{"compound": "SrRbCl3", "space_group": "I4/mcm", "method": "r2SCAN+rVV10", "density [g/cm³]": 2.80, "energy above competing phases [meV/atom]": 50, "cohesive energy [eV/atom]": 3.98}
{"compound": "NaCu4Sb2", "space_group": "R-3m", "method": "r2SCAN meta-GGA", "density [g/cm³]": 6.55, "energy above competing phases [meV/atom]": 7, "cohesive energy [eV/atom]": 3.23, "states at Fermi level [per eV per atom]": 0.24}
{"compound": "Ni3SrO6", "space_group": "R3", "method": "r2SCAN+rVV10", "density [g/cm³]": 5.85, "energy above competing phases [meV/atom]": 134, "cohesive energy [eV/atom]": 4.81}
{"compound": "TiHfSr2O6", "space_group": "P4cc", "method": "r2SCAN meta-GGA", "density [g/cm³]": 6.41, "energy above competing phases [meV/atom]": 18, "cohesive energy [eV/atom]": 6.70}
{"compound": "FeCu4S5", "space_group": "P2", "method": "DFT (PBE)", "density [g/cm³]": 4.40, "energy above competing phases [meV/atom]": 25, "cohesive energy [eV/atom]": 3.70, "states at Fermi level [per eV per atom]": 0.66}
{"compound": "FeSbOF5", "space_group": "Imma", "method": "r2SCAN+U", "density [g/cm³]": 3.14, "energy above competing phases [meV/atom]": 52}
{"compound": "Ti4O5", "space_group": "I4/m", "method": "r2SCAN meta-GGA", "density [g/cm³]": 5.00, "energy above competing phases [meV/atom]": 56, "cohesive energy [eV/atom]": 6.61, "states at Fermi level [per eV per atom]": 0.39}
{"compound": "Gd2MgMnO6", "space_group": "R-3", "method": "r2SCAN+U", "density [g/cm³]": 7.37, "energy above competing phases [meV/atom]": 32}
{"compound": "Mn3BeO4", "space_group": "P-43m", "method": "r2SCAN+U", "density [g/cm³]": 4.40, "energy above competing phases [meV/atom]": 80}
{"compound": "Sn3TlAuK4", "space_group": "P1", "method": "r2SCAN meta-GGA", "density [g/cm³]": 3.85, "energy above competing phases [meV/atom]": 68, "cohesive energy [eV/atom]": 2.37}
{"compound": "Sr2Ir3Al", "space_group": "P63/mmc", "method": "r2SCAN meta-GGA", "density [g/cm³]": 11.25, "cohesive energy [eV/atom]": 5.19, "states at Fermi level [per eV per atom]": 0.497}
{"compound": "CoK3O2", "space_group": "P4_2/mnm", "method": "r2SCAN meta-GGA", "density [g/cm³]": 2.70, "energy above competing phases [meV/atom]": 8, "cohesive energy [eV/atom]": 3.36}
{"compound": "Co5Li2O8", "space_group": "C2/m", "method": "r2SCAN+U", "density [g/cm³]": 5.45, "energy above competing phases [meV/atom]": 88}
{"compound": "Ni9Fe3Li2P7", "space_group": "P-6", "method": "DFT (PBEsol)", "density [g/cm³]": 6.46, "states at Fermi level [per eV per atom]": 0.55}
{"compound": "thallium bromide", "space_group": "I4_1md", "experiment": "TlBr (Pm-3m): density = 7.5 g/cm³ (298 K)", "method": "vdW-DF-cx", "density [g/cm³]": 6.75, "energy above competing phases [meV/atom]": 46}
{"compound": "MnRhP", "space_group": "Pnma", "method": "r2SCAN meta-GGA", "density [g/cm³]": 7.82, "energy above competing phases [meV/atom]": -54, "cohesive energy [eV/atom]": 4.77, "states at Fermi level [per eV per atom]": 0.36}
{"compound": "tetragonal RbCrF3 perovskite", "space_group": "I4/mcm", "method": "r2SCAN+U+rVV10", "density [g/cm³]": 4.31}
{"compound": "Cd4RbAs3", "space_group": "R-3m", "method": "r2SCAN+rVV10", "density [g/cm³]": 5.90, "cohesive energy [eV/atom]": 2.25}
{"compound": "ordered Se4I0.5Br0.5", "space_group": "P1", "method": "optB86b-vdW", "density [g/cm³]": 5.09, "energy above competing phases [meV/atom]": 18}
{"compound": "KLaMg2Pb2", "space_group": "P4/nmm", "method": "r2SCAN meta-GGA", "density [g/cm³]": 5.62, "energy above competing phases [meV/atom]": -46, "cohesive energy [eV/atom]": 2.80, "states at Fermi level [per eV per atom]": 0.38}
{"compound": "ScDy2S3", "space_group": "I4/mmm", "method": "DFT (PBEsol)", "density [g/cm³]": 6.70, "states at Fermi level [per eV per atom]": 0.47}
{"compound": "IrP3H6", "space_group": "R32", "method": "r2SCAN meta-GGA", "density [g/cm³]": 4.45, "energy above competing phases [meV/atom]": 62, "cohesive energy [eV/atom]": 3.37}
{"compound": "calcium nitride", "space_group": "I4/mmm", "experiment": "Ca3N2 (β, pseudohexagonal): density = 2.67 g/cm³ (theoretical density)", "method": "r2SCAN meta-GGA", "density [g/cm³]": 2.61, "energy above competing phases [meV/atom]": 297, "cohesive energy [eV/atom]": 3.82, "states at Fermi level [per eV per atom]": 0.41}
{"compound": "cubic sodium selenoantimonate", "method": "DFT (PBE)", "density [g/cm³]": 3.88, "energy above competing phases [meV/atom]": 15, "cohesive energy [eV/atom]": 2.78}